Simulation summary

Crystal, Space group, Case, Method, Remark, Result
amorphous Al2O3 with 7.2 OH per 100 Å² of surface, -, "reaction O-H* + MoCl5 → O-MoCl4* + HCl at a full inhibitor layer of CF3C2H4SH (bound by CF3C2H4SH + OH* → C3H4SF3* + H2O; 2.7 per nm²), less one molecule per cell,, at a gas pressure of 10 Pa, in a 1.11 nm² simulation cell", transition-state theory on rev-vdW-DF2//r2SCAN+rVV10, not checked against measurements; an unconfirmed saddle; one patch of a glass that a learned potential made; the slab has a lower form; with estimated vibrations, log10 of the rate constant of the reaction from the adsorbed state in s⁻¹ (400 °C) 1.7
"Zn and Hf co-doped wurtzite GaN (8.33% and 8.33% of cation sites, respectively)", -, "(0001)-oriented film at 0% biaxial strain, single Ga40Zn4Hf4N48 special quasirandom structure", DFT (PBEsol), not checked against measurements, lattice constant a 3.224 Å; lattice constant c 5.200 Å
N2H4 + F → NH2NH + HF reaction with all species adsorbed on Rh(111), -, -, harmonic transition-state theory on RPBE//rev-vdW-DF2, a lower minimum lies just before the saddle, "log10 of the forward rate constant in s⁻¹ (200 °C, per site at unit coverages) 13.0; log10 of the forward rate constant in s⁻¹ (300 °C, per site at unit coverages) 13.1; log10 of the forward rate constant in s⁻¹ (400 °C, per site at unit coverages) 13.1"
a single W adatom on two layers of pseudomorphic W on Mo(110), -, -, transition-state theory on r2SCAN+rVV10, not checked against measurements; the added element's arrangement is assumed, rate per path of hopping in the easiest direction (25 °C) 0.00016 s⁻¹; rate per path of hopping in the easiest direction (100 °C) 0.26 s⁻¹; rate per path of hopping in the easiest direction (250 °C) 1200 s⁻¹; rate per path of hopping in the easiest direction (400 °C) 130000 s⁻¹
zinc-blende GaAs, F-43m, interstitial Fe, HSE06 hybrid DFT, -, "distance from the Fe atom to its nearest neighbour, As (charge +2) 2.48 Å; distance from the Fe atom to its nearest neighbour, Ga (charge +1) 2.55 Å"
substitutional defect Cr_Se in an unsupported 2H-WSe2 sheet one monolayer thick, -, -, HSE06 hybrid DFT, "a hybrid suits the metal reservoir poorly; a lower bound, as the guest's own compounds aren't counted; not checked against measurements", "formation energy when neutral (W-rich, with Cr from bcc Cr) 2.54 eV; formation energy when neutral (Se-rich, with Cr from bcc Cr) 3.51 eV"
the reaction Ta(CH3)(NH2)Cl2* + H* → Ta(NH2)Cl2* + CH4* on N-terminated ε-TaN(10-11), -, -, optB88-vdW//rev-vdW-DF2, "the same calculation in rev-vdW-DF2 missed its lab check; a lower path, on which other bonds change too, may exist; a much lower path may exist", activation barrier from the separately adsorbed reactants 1.76 eV
adsorbate cyclo[C(CH2CH3)(SiI2)CHCHCHCH] on a NiSi(111) slab with Ni and Si both in the terminating layer, -, -, RPBE//rev-vdW-DF2, the same calculation in rev-vdW-DF2 missed its lab check, "formation energy (against CH4(g), SiH4(g), HI(g) and H2(g)) 6.41 eV"
quartz (SiO2), P3221, "Si vacancy defect (Vac_Si), charge -1, spin 1/2, about C1 symmetry, nucleus: O with 1 Si at 1.64 Å, with the most spin", r2SCAN on HSE06 geometries, this charge is never the stable one; in a test radical the isotropic part was over 25% off the all-electron value, isotropic ¹⁷O hyperfine coupling a -85.9 MHz; axial ¹⁷O hyperfine coupling b (A∥ = a + 2b) -121 MHz
the gas-phase reaction Co(C5Me5)2 → Co(C5Me5) + C5Me5, -, -, ωB97M-V//PBE0-D3(BJ), not checked against measurements; a ground state's spin is unsure, bond dissociation enthalpy at 298 K 378.9 kJ/mol; Gibbs energy of reaction at 298 K and 1 bar 314 kJ/mol; Gibbs energy of reaction at 500 K and 1 bar 269 kJ/mol; Gibbs energy of reaction at 700 K and 1 bar 224 kJ/mol
dissociative electron attachment to gas-phase RhFCl yielding RhCl⁻ + F, -, -, ωB97M-V//ωB97X-D3(BJ), not checked against measurements; spin-contaminated, thermochemical threshold energy at 0 K 2.41 eV
"m-phase ZrO2 (space group P21/c) with 12.5% Ge on the cation sublattice in a clustered, adjacent-site configuration", -, "Zr28Ge4O64 supercell, zero stress", r2SCAN+rVV10, not checked against measurements; the monoclinic phase is strongly distorted, mean optical permittivity 4.82
"a-InGaZnO4 (low density, 5.24 g/cc)", -, "O atom (bonded to 3 Ga at 1.85 to 1.91 Å), defect-free quenched configuration #1", r2SCAN meta-GGA, such values missed their lab check; a learned potential made the glass, quadrupole coupling C_Q of ¹⁷O 4.99 MHz; field-gradient asymmetry η 0.65
gaseous POF, -, name: fluorooxophosphorus, PBE0-D3(BJ)//ωB97X-D3(BJ), not checked against measurements, vertical ionization energy 11.99 eV; adiabatic ionization energy 11.78 eV; vertical electron affinity 0.63 eV; adiabatic electron affinity 0.88 eV; anion vertical detachment energy 1.13 eV
gas-phase dissociative ionization e⁻ + AuMe(NH3) → AuMe⁺ + NH3 + 2 e⁻, -, -, ωB97M-V//ωB97X-D3(BJ), not checked against measurements, thermochemical threshold energy at 0 K 10.46 eV
overlayer of N(CH3)2 on Si-terminated NiSi2(111), -, simulation cell of 1.15 nm² in the surface plane, optB88-vdW//rev-vdW-DF2, not checked against measurements, "mean formation energy per adsorbate (6.1 per nm², against CH4(g), NH3(g) and H2(g)) 1.55 eV"